* orthorhombic Ta3W2N5 [#38], neutral Ta vacancy defect (site 3 of 3), 50-atom host supercell: DFT (PBEsol) average DOS within approximately ±0.4 eV of the Fermi level 0.286 states/eV per atom
* orthorhombic Zr3GaO [#63], neutral Zr vacancy defect (14-fold site), vs. pure elements, 30 atoms/cell: DFT (PBEsol) E_form 2.61 eV
* monoclinic Ge3Si7C2 [#8]: DFT (PBEsol) average DOS within approximately ±0.4 eV of the Fermi level 0.085 states/eV per atom
* orthorhombic Sc3InGaN5 [#44]: HSE06 hybrid DFT computed direct band gap 2.233 eV
* monoclinic Y2Zr2O7(010) [#12], thickness t = 14.1 Å: HSE06 hybrid DFT E_vac − E_CBM 1.56 eV
* trigonal InAl2 [#164]: r2SCAN meta-GGA average DOS within approximately ±0.2 eV of the Fermi level 0.406 states/eV per atom, average vF 13.59 10⁵ m/s
* monoclinic Sr4IrPd [#15]: HSE06 hybrid DFT average DOS within approximately ±0.4 eV of the Fermi level 0.417 states/eV per atom
* beta-MgMoO4, Pd substitutional on Mo (site 2 of 2), substituted fraction x = 1/4: BLYP (remark: doubtful: it includes the strain energy of another functional's geometry) ΔE_sub 11.36 eV
* BaRhBiO6 [P312], (11-20) surface, 10.8 Å film: BEEF-vdW E_vac − E_VBM 6.29 eV
* monoclinic Ta11TiAl3C9 [#8], middle one of the dopant pairs: PET-OMAD-S (machine-learned potential) defect–defect interaction energy (negative if attractive) 0.227 eV
* GdLa2O3, thin (10-10)-oriented layer, approximately 9 Å thick, indexed in the unit cell of the ordered structure: HSEsol computed band gap 0.00 eV
* rhombohedral Sc8CS4 [#166], neutral C self-interstitial, vs. pure elements, 26 atoms/cell: MACE-MPA-0 (machine-learned potential) E_form -1.83 eV
* tetragonal Pt2CuAl [#123], Sc substitutional on Pt, substituted fraction x = 1/16: r2SCAN meta-GGA average DOS within approximately ±0.4 eV of the Fermi level 0.278 states/eV per atom
* trigonal TiTaN [#156]: r2SCAN meta-GGA average DOS within approximately ±0.4 eV of the Fermi level 0.273 states/eV per atom
* tetragonal YNbO4 [I41/a], In substituting for Y, 1 in 8: DFT-LDA (remark: doubtful: it includes the strain energy of another functional's geometry) ΔE_sub 6.20 eV
* cubic NbNi2 [#227], Au substitutional on Ni, substituted fraction x = 1/16: r²SCAN+rVV10 average DOS within approximately ±0.4 eV of the Fermi level 0.942 states/eV per atom, spin polarization around the Fermi energy 8.20 %, total spin moment ms of the cell 11.07 μB, largest local magnetic moment (spin contribution) 0.645 μB